First-principles data

Q: What does r2SCAN give for La3Y in No. 139?
A: The average Bader volume of La is 37.5 Å³ and the average Bader volume of Y is 32.7 Å³.

Task: estimate the r2SCAN result for Sr2Sn3Ge in Pmm2.
Answer: average Bader volume of Sr 21.7 Å³, average Bader volume of Sn 37.8 Å³ and average Bader volume of Ge 32.4 Å³

Task: estimate the r2SCAN+rVV10 result for C12H11N3OS in No. 2.
Answer: average Bader volume of C 9.8 Å³, average Bader volume of H 5.8 Å³, average Bader volume of O 17.0 Å³, average Bader volume of N 14.2 Å³ and average Bader volume of S 24.2 Å³

Task: estimate the r2SCAN result for MnRh3In2 in Cmmm.
Answer: average Bader volume of Mn 11.0 Å³, average Bader volume of Rh 17.9 Å³ and average Bader volume of In 14.6 Å³

Q: What does r2SCAN+rVV10 give for Tl2BaPbCl6 in No. 14?
A: The average Bader volume of Tl is 31.9 Å³, the average Bader volume of Ba is 27.1 Å³, the average Bader volume of Pb is 23.8 Å³ and the average Bader volume of Cl is 34.5 Å³.

Task: estimate the r2SCAN result for LaAg5Ga2 in No. 71.
Answer: average Bader volume of La 24.0 Å³, average Bader volume of Ag 20.5 Å³ and average Bader volume of Ga 17.1 Å³

Task: estimate the r2SCAN+rVV10 result for Cu7As in Pmmn.
Answer: average Bader volume of Cu 11.4 Å³ and average Bader volume of As 20.2 Å³

Task: estimate the r2SCAN result for Ti2Ir3Sn2 in R3m.
Answer: average Bader volume of Ti 10.1 Å³, average Bader volume of Ir 22.0 Å³ and average Bader volume of Sn 17.7 Å³

Q: What does r2SCAN give for Ti2ON in No. 123?
A: The average Bader volume of Ti is 8.2 Å³, the average Bader volume of O is 10.1 Å³ and the average Bader volume of N is 11.7 Å³.

Q: What does r2SCAN+U give for Sr2CoTaO6 in No. 12?
A: The average Bader volume of Sr is 15.2 Å³, the average Bader volume of Co is 7.0 Å³, the average Bader volume of Ta is 8.7 Å³ and the average Bader volume of O is 11.9 Å³.

Q: What does r2SCAN+rVV10 give for C10H16Br6In2P2 in No. 6?
A: The average Bader volume of In is 19.0 Å³, the average Bader volume of C is 12.3 Å³, the average Bader volume of P is 12.2 Å³, the average Bader volume of H is 6.8 Å³ and the average Bader volume of Br is 42.2 Å³.

Task: estimate the r2SCAN result for Ca2PdPt4Sb3 in No. 115.
Answer: average Bader volume of Ca 14.4 Å³, average Bader volume of Pd 19.5 Å³, average Bader volume of Pt 24.9 Å³ and average Bader volume of Sb 22.1 Å³

Task: estimate the r2SCAN result for Zr5CS5 in No. 12.
Answer: average Bader volume of Zr 13.4 Å³, average Bader volume of C 15.7 Å³ and average Bader volume of S 23.9 Å³

Task: estimate the r2SCAN+rVV10 result for Cs2KTlO3 in No. 12.
Answer: average Bader volume of Cs 33.5 Å³, average Bader volume of K 19.6 Å³, average Bader volume of Tl 20.6 Å³ and average Bader volume of O 18.4 Å³

Q: What does r2SCAN give for Na3TbEr2O6 in No. 12?
A: The average Bader volume of Na is 8.4 Å³, the average Bader volume of Tb is 13.9 Å³, the average Bader volume of Er is 12.7 Å³ and the average Bader volume of O is 16.4 Å³.

Task: estimate the r2SCAN+U result for tetragonal iron chromite.
Answer: average Bader volume of Fe 11.4 Å³, average Bader volume of Cr 7.7 Å³ and average Bader volume of O 11.8 Å³

Q: What does r2SCAN+rVV10 give for C32H20CrF10O4P2 in No. 2?
A: The average Bader volume of Cr is 8.5 Å³, the average Bader volume of H is 6.4 Å³, the average Bader volume of C is 10.3 Å³, the average Bader volume of P is 10.9 Å³, the average Bader volume of O is 18.7 Å³ and the average Bader volume of F is 14.9 Å³.

Q: What does r2SCAN+rVV10 give for GeH2I2 in No. 12?
A: The average Bader volume of Ge is 19.1 Å³, the average Bader volume of H is 9.9 Å³ and the average Bader volume of I is 45.1 Å³.

Task: estimate the r2SCAN+rVV10 result for C6H4IN3 in No. 14.
Answer: average Bader volume of C 10.4 Å³, average Bader volume of H 5.9 Å³, average Bader volume of N 12.6 Å³ and average Bader volume of I 40.7 Å³

Task: estimate the r2SCAN result for CuHgCr4S8 in F-43m.
Answer: average Bader volume of Cu 14.3 Å³, average Bader volume of Hg 22.7 Å³, average Bader volume of Cr 9.7 Å³ and average Bader volume of S 22.5 Å³

Q: What does r2SCAN give for Ba3Zn11 in No. 71?
A: The average Bader volume of Ba is 29.1 Å³ and the average Bader volume of Zn is 20.8 Å³.

Q: What does r2SCAN+rVV10 give for K3PbPu3S8 in No. 166?
A: The average Bader volume of K is 21.7 Å³, the average Bader volume of Pb is 24.4 Å³, the average Bader volume of Pu is 19.6 Å³ and the average Bader volume of S is 33.3 Å³.

Q: What does r2SCAN give for FrHg3F7 in No. 12?
A: The average Bader volume of Fr is 34.0 Å³, the average Bader volume of Hg is 18.2 Å³ and the average Bader volume of F is 14.1 Å³.

Q: What does r2SCAN+U give for Ti2(SO4)3 (titanous sulfate) in No. 2?
A: The average Bader volume of Ti is 8.2 Å³, the average Bader volume of S is 3.4 Å³ and the average Bader volume of O is 15.9 Å³.